Calculated properties

| Crystal | Symmetry | Method | Real permittivity ε′ at 633 nm | Imaginary part of the relative permittivity at 633 nm |
|---|---|---|---|---|
| LaMg6Ag6 intermetallic | Immm | r²SCAN | -15 | 9.7 |
| AgHg2GaSe4 (silver mercury gallium selenide) | I-42m | r²SCAN+rVV10 | 11 | 4.4 |
| YbSe2 (ytterbium selenide) | P4/nmm | r²SCAN | -4.5 | 2.7 |
| Zr4CS | C2/m | r²SCAN | 1.5 | 18 |
| ScSnSe3 | Cmc21 | r²SCAN+rVV10 | 13 | 6.1 |
| Ba3Pd2As4 (barium palladium arsenide) | C2/m | r²SCAN+rVV10 | 8.1 | 13 |
| Sc5Mg2Pd2Ag intermetallic | P4/mbm | r²SCAN | -4.3 | 16 |
| Sc2Ni3B6 | Cmmm | r²SCAN | -2.9 | 19 |
| Zr5Ir2Bi2 intermetallic | Cmce | r²SCAN | 6.0 | 18 |
| La2Sc2Sn2O (lanthanum scandium tin oxide) | I4/mmm | r²SCAN | 2.7 | 15 |
| Ca2Ni2Rh3B4 (calcium nickel rhodium boride) | Fmmm | r²SCAN | -1.8 | 16 |
| Y2GaSi2 | C2/m | r²SCAN | 2.6 | 18 |
| rocksalt LuTe | - | r²SCAN+rVV10 | -3.7 | 5.1 |
| ScHf2Ni3 intermetallic | P4/mmm | r²SCAN | 2.3 | 9.5 |
| LaNi4P2 (lanthanum nickel phosphide) | P4_2/mnm | r²SCAN | -0.15 | 18 |
| PdS2 (palladium sulfide) | Pnnm | r²SCAN | 0.47 | 5.3 |
| BaNi2P3 (barium nickel phosphide) | Cmcm | r²SCAN | -2.2 | 16 |
| Ti | R-3m | r²SCAN | -3.0 | 25 |
| YTiSi3 | P63/mmc | r²SCAN | 7.2 | 18 |
| YSc2Au6 intermetallic | C2/m | r²SCAN | 1.8 | 17 |
| L10 NiCu | P4/mmm | r²SCAN | -7.1 | 17 |
| ScZrIrAg | F-43m | r²SCAN | -0.46 | 10 |
| Sr2Rh3Si (strontium rhodium silicide) | R-3m | r²SCAN | -3.8 | 21 |
| La2NiAu3Sn4 intermetallic | P-4m2 | r²SCAN | -2.2 | 18 |